{"formula": "CdInAsTe", "sg": "#160", "xc": "DFT-LDA", "Voigt–Reuss–Hill shear modulus [GPa]": 20.09, "polycrystalline Young's modulus (Hill) [GPa]": 53.71, "elastic stiffness coefficient c11 [GPa]": 84.41, "elastic stiffness coefficient c12 [GPa]": 39.78, "elastic stiffness coefficient c13 [GPa]": 37.25, "elastic stiffness coefficient c33 [GPa]": 96.68}
{"formula": "Mo4Ru3Co", "sg": "#139", "xc": "SevenNet-0 (machine-learned potential)", "Voigt–Reuss–Hill shear modulus [GPa]": 26.03, "polycrystalline Young's modulus (Hill) [GPa]": 75.49, "elastic stiffness coefficient c11 [GPa]": 273.4, "elastic stiffness coefficient c12 [GPa]": 240.4, "elastic stiffness coefficient c13 [GPa]": 244.6, "elastic stiffness coefficient c33 [GPa]": 272.1}
{"formula": "AgCuHgSiSe4", "sg": "#82", "xc": "PET-OMAD-S (machine-learned potential)", "Voigt–Reuss–Hill shear modulus [GPa]": 19.69, "polycrystalline Young's modulus (Hill) [GPa]": 53.35, "elastic stiffness coefficient c11 [GPa]": 79.48, "elastic stiffness coefficient c12 [GPa]": 55.86, "elastic stiffness coefficient c13 [GPa]": 52.03, "elastic stiffness coefficient c33 [GPa]": 73.52}
{"formula": "BaPbCoGe2", "sg": "I4mm", "xc": "SevenNet-l3i5 (machine-learned potential)", "Voigt–Reuss–Hill shear modulus [GPa]": 21.21, "polycrystalline Young's modulus (Hill) [GPa]": 56.98, "elastic stiffness coefficient c11 [GPa]": 94.12, "elastic stiffness coefficient c12 [GPa]": 44.90, "elastic stiffness coefficient c13 [GPa]": 44.93, "elastic stiffness coefficient c33 [GPa]": 88.22}
{"formula": "V4MoSi3C8", "sg": "P3m1", "xc": "PET-OMat-S (machine-learned potential)", "Voigt–Reuss–Hill shear modulus [GPa]": 70.04, "polycrystalline Young's modulus (Hill) [GPa]": 187.7, "elastic stiffness coefficient c11 [GPa]": 302.4, "elastic stiffness coefficient c12 [GPa]": 131.9, "elastic stiffness coefficient c13 [GPa]": 133.8, "elastic stiffness coefficient c33 [GPa]": 361.4}
{"formula": "W2SSe3", "sg": "#156", "xc": "r2SCAN+D3(BJ)", "Voigt–Reuss–Hill shear modulus [GPa]": 41.07, "polycrystalline Young's modulus (Hill) [GPa]": 99.13, "elastic stiffness coefficient c11 [GPa]": 217.0, "elastic stiffness coefficient c12 [GPa]": 46.09, "elastic stiffness coefficient c13 [GPa]": 11.22}
{"formula": "SrBiFeSnO6", "sg": "R3", "case": "on the lattice of SrBiFeTiO6", "xc": "r2SCAN meta-GGA", "Voigt–Reuss–Hill shear modulus [GPa]": 73.61, "polycrystalline Young's modulus (Hill) [GPa]": 193.9, "elastic stiffness coefficient c11 [GPa]": 298.1, "elastic stiffness coefficient c12 [GPa]": 166.3, "elastic stiffness coefficient c13 [GPa]": 109.2, "elastic stiffness coefficient c33 [GPa]": 247.3}
{"formula": "vacancy-ordered double perovskite Rb2PdBr6", "xc": "r2SCAN+D3(BJ)", "Voigt–Reuss–Hill shear modulus [GPa]": 9.08, "polycrystalline Young's modulus (Hill) [GPa]": 23.29, "ν (Hill average)": 0.283}
{"formula": "CaY2O4", "sg": "#227", "xc": "DFT (PBEsol)", "Voigt–Reuss–Hill shear modulus [GPa]": 48.46, "polycrystalline Young's modulus (Hill) [GPa]": 128.2, "elastic stiffness coefficient c11 [GPa]": 165.8, "elastic stiffness coefficient c12 [GPa]": 97.45, "elastic stiffness coefficient c44 [GPa]": 61.22}
{"formula": "NiMo7", "sg": "#123", "xc": "MACE-MPA-0 (machine-learned potential)", "Voigt–Reuss–Hill shear modulus [GPa]": 76.77, "polycrystalline Young's modulus (Hill) [GPa]": 209.9, "elastic stiffness coefficient c11 [GPa]": 379.3, "elastic stiffness coefficient c12 [GPa]": 204.3, "elastic stiffness coefficient c13 [GPa]": 212.7, "elastic stiffness coefficient c33 [GPa]": 354.1}
{"formula": "Pt6Mn5Fe", "sg": "#12", "xc": "MACE-MPA-0 (machine-learned potential)", "Voigt–Reuss–Hill shear modulus [GPa]": 64.08, "polycrystalline Young's modulus (Hill) [GPa]": 169.6, "ν (Hill average)": 0.323, "longitudinal sound velocity v_l (polycrystalline) [km s⁻¹]": 4.190, "aggregate shear-wave velocity V_S [km s⁻¹]": 2.142, "Debye temperature from elastic constants [K]": 290.5}
{"formula": "MgSnZn2O4", "sg": "#10", "xc": "MACE-MPA-0 (machine-learned potential)", "Voigt–Reuss–Hill shear modulus [GPa]": 24.70, "polycrystalline Young's modulus (Hill) [GPa]": 68.54, "ν (Hill average)": 0.387, "longitudinal sound velocity v_l (polycrystalline) [km s⁻¹]": 4.817, "aggregate shear-wave velocity V_S [km s⁻¹]": 2.066, "Debye temperature from elastic constants [K]": 302.6}
{"formula": "Sc3Zn2In", "sg": "#123", "xc": "PET-OMat-S (machine-learned potential)", "Voigt–Reuss–Hill shear modulus [GPa]": 37.63, "polycrystalline Young's modulus (Hill) [GPa]": 95.95, "elastic stiffness coefficient c11 [GPa]": 96.08, "elastic stiffness coefficient c12 [GPa]": 55.50, "elastic stiffness coefficient c13 [GPa]": 61.60, "elastic stiffness coefficient c33 [GPa]": 90.17}
{"formula": "Ni2AgCu3", "sg": "#123", "xc": "PET-OMat-S (machine-learned potential)", "Voigt–Reuss–Hill shear modulus [GPa]": 45.76, "polycrystalline Young's modulus (Hill) [GPa]": 124.3, "elastic stiffness coefficient c11 [GPa]": 211.9, "elastic stiffness coefficient c12 [GPa]": 92.33, "elastic stiffness coefficient c13 [GPa]": 137.9, "elastic stiffness coefficient c33 [GPa]": 158.7}
{"formula": "CdHgZnS3", "sg": "#156", "xc": "r2SCAN meta-GGA", "Voigt–Reuss–Hill shear modulus [GPa]": 19.34, "polycrystalline Young's modulus (Hill) [GPa]": 52.65, "elastic stiffness coefficient c11 [GPa]": 89.94, "elastic stiffness coefficient c12 [GPa]": 45.99, "elastic stiffness coefficient c13 [GPa]": 46.75}
{"formula": "Sc4LaZn", "sg": "Pmma", "xc": "PET-OMAD-S (machine-learned potential)", "Voigt–Reuss–Hill shear modulus [GPa]": 12.27, "polycrystalline Young's modulus (Hill) [GPa]": 33.72, "ν (Hill average)": 0.374, "longitudinal sound velocity v_l (polycrystalline) [km s⁻¹]": 3.771, "aggregate shear-wave velocity V_S [km s⁻¹]": 1.690, "Debye temperature from elastic constants [K]": 194.8}
{"formula": "HfCuZn", "sg": "#189", "xc": "SevenNet-0 (machine-learned potential)", "Voigt–Reuss–Hill shear modulus [GPa]": 17.13, "polycrystalline Young's modulus (Hill) [GPa]": 49.36, "elastic stiffness coefficient c11 [GPa]": 164.7, "elastic stiffness coefficient c12 [GPa]": 118.6, "elastic stiffness coefficient c13 [GPa]": 135.7, "elastic stiffness coefficient c33 [GPa]": 139.8}
{"formula": "MoPt2Cd", "sg": "#123", "xc": "PET-OMat-S (machine-learned potential)", "Voigt–Reuss–Hill shear modulus [GPa]": 62.31, "polycrystalline Young's modulus (Hill) [GPa]": 166.8, "elastic stiffness coefficient c11 [GPa]": 293.3, "elastic stiffness coefficient c12 [GPa]": 90.36, "elastic stiffness coefficient c13 [GPa]": 138.3, "elastic stiffness coefficient c33 [GPa]": 228.1}
{"formula": "Al2TaC2", "sg": "#15", "xc": "PET-OMat-S (machine-learned potential)", "Voigt–Reuss–Hill shear modulus [GPa]": 39.00, "polycrystalline Young's modulus (Hill) [GPa]": 106.9, "ν (Hill average)": 0.371, "longitudinal sound velocity v_l (polycrystalline) [km s⁻¹]": 5.135, "aggregate shear-wave velocity V_S [km s⁻¹]": 2.325, "Debye temperature from elastic constants [K]": 341.7}
{"formula": "B13C2", "sg": "#166", "lab value": "shear modulus = 203 GPa, Young's modulus = 480 GPa", "xc": "PET-MAD-S 1.6 (machine-learned potential)", "Voigt–Reuss–Hill shear modulus [GPa]": 114.8, "polycrystalline Young's modulus (Hill) [GPa]": 284.3, "elastic stiffness coefficient c11 [GPa]": 395.0, "elastic stiffness coefficient c12 [GPa]": 114.8, "elastic stiffness coefficient c13 [GPa]": 68.45, "elastic stiffness coefficient c33 [GPa]": 345.5}
{"formula": "SrMgSn2Se4", "sg": "Cmmm", "xc": "PET-OMAD-S (machine-learned potential)", "Voigt–Reuss–Hill shear modulus [GPa]": 25.53, "polycrystalline Young's modulus (Hill) [GPa]": 65.77, "ν (Hill average)": 0.288, "longitudinal sound velocity v_l (polycrystalline) [km s⁻¹]": 3.986, "aggregate shear-wave velocity V_S [km s⁻¹]": 2.174, "Debye temperature from elastic constants [K]": 245.1}
{"formula": "In3PAs2", "sg": "#164", "xc": "GFN1-xTB (tight binding)", "Voigt–Reuss–Hill shear modulus [GPa]": 32.08, "polycrystalline Young's modulus (Hill) [GPa]": 86.38, "elastic stiffness coefficient c11 [GPa]": 143.8, "elastic stiffness coefficient c12 [GPa]": 44.29, "elastic stiffness coefficient c13 [GPa]": 88.75, "elastic stiffness coefficient c33 [GPa]": 115.0}
{"formula": "Cd2Hg2S3Se", "sg": "#6", "xc": "Stillinger-Weber (force field)", "Voigt–Reuss–Hill shear modulus [GPa]": 30.02, "polycrystalline Young's modulus (Hill) [GPa]": 77.33, "ν (Hill average)": 0.288, "longitudinal sound velocity v_l (polycrystalline) [km s⁻¹]": 3.947, "aggregate shear-wave velocity V_S [km s⁻¹]": 2.153, "Debye temperature from elastic constants [K]": 242.3}
{"formula": "FePt3Ni2", "sg": "P-1", "case": "P-1 order", "xc": "EAM (force field)", "Voigt–Reuss–Hill shear modulus [GPa]": 49.43, "polycrystalline Young's modulus (Hill) [GPa]": 137.3, "max. Γ phonon freq. (computed cell) [1/cm]": 253.0, "energy relative to the C2/m ordering [meV atom⁻¹]": -2.551, "ν (Hill average)": 0.390, "longitudinal sound velocity v_l (polycrystalline) [km s⁻¹]": 4.060}
{"formula": "Mg2HgMnTe4", "sg": "#156", "xc": "SevenNet-0 (machine-learned potential)", "remark": "not the ground state", "Voigt–Reuss–Hill shear modulus [GPa]": 10.07, "polycrystalline Young's modulus (Hill) [GPa]": 27.63, "elastic stiffness coefficient c11 [GPa]": 50.71, "elastic stiffness coefficient c12 [GPa]": 31.62, "elastic stiffness coefficient c13 [GPa]": 26.94, "elastic stiffness coefficient c33 [GPa]": 51.28}
{"formula": "Sc4CoCu2Ga", "sg": "#166", "xc": "PET-OMat-S (machine-learned potential)", "Voigt–Reuss–Hill shear modulus [GPa]": 38.32, "polycrystalline Young's modulus (Hill) [GPa]": 100.9, "elastic stiffness coefficient c11 [GPa]": 146.9, "elastic stiffness coefficient c12 [GPa]": 74.99, "elastic stiffness coefficient c13 [GPa]": 53.33, "elastic stiffness coefficient c33 [GPa]": 165.9}
{"formula": "Nb2Ru5Al", "sg": "#47", "xc": "PET-OMat-S (machine-learned potential)", "Voigt–Reuss–Hill shear modulus [GPa]": 86.93, "polycrystalline Young's modulus (Hill) [GPa]": 231.6, "ν (Hill average)": 0.332, "longitudinal sound velocity v_l (polycrystalline) [km s⁻¹]": 5.894, "aggregate shear-wave velocity V_S [km s⁻¹]": 2.954, "Debye temperature from elastic constants [K]": 400.3}
{"formula": "Cs2CdZnF6", "sg": "#225", "xc": "optB88-vdW", "remark": "doubtful: the differences between the cells may be largely numerical noise or rounding", "Voigt–Reuss–Hill shear modulus [GPa]": 32.53, "polycrystalline Young's modulus (Hill) [GPa]": 83.87, "elastic stiffness coefficient c11 [GPa]": 108.5, "elastic stiffness coefficient c12 [GPa]": 45.26, "elastic stiffness coefficient c44 [GPa]": 33.14}
{"formula": "Mg2Sc2O5", "sg": "P63/mmc", "xc": "MACE-MPA-0 (machine-learned potential)", "Voigt–Reuss–Hill shear modulus [GPa]": 50.49, "polycrystalline Young's modulus (Hill) [GPa]": 134.0, "elastic stiffness coefficient c11 [GPa]": 213.6, "elastic stiffness coefficient c12 [GPa]": 135.5, "elastic stiffness coefficient c13 [GPa]": 65.62, "elastic stiffness coefficient c33 [GPa]": 210.4}
{"formula": "Pt7Si", "sg": "#225", "xc": "PET-OMat-S (machine-learned potential)", "Voigt–Reuss–Hill shear modulus [GPa]": 36.75, "polycrystalline Young's modulus (Hill) [GPa]": 104.4, "elastic stiffness coefficient c11 [GPa]": 250.6, "elastic stiffness coefficient c12 [GPa]": 203.4, "elastic stiffness coefficient c44 [GPa]": 49.41, "ν (Hill average)": 0.421}
{"formula": "B4P2AsSb", "sg": "P3m1", "xc": "r2SCAN meta-GGA", "Voigt–Reuss–Hill shear modulus [GPa]": 133.3, "polycrystalline Young's modulus (Hill) [GPa]": 303.9, "elastic stiffness coefficient c11 [GPa]": 333.6, "elastic stiffness coefficient c12 [GPa]": 52.77, "elastic stiffness coefficient c13 [GPa]": 24.66}
{"formula": "V2Ir3Ag", "sg": "#123", "xc": "PET-OMAD-S (machine-learned potential)", "Voigt–Reuss–Hill shear modulus [GPa]": 86.67, "polycrystalline Young's modulus (Hill) [GPa]": 231.5, "elastic stiffness coefficient c11 [GPa]": 405.5, "elastic stiffness coefficient c12 [GPa]": 114.3, "elastic stiffness coefficient c13 [GPa]": 191.9, "elastic stiffness coefficient c33 [GPa]": 305.4}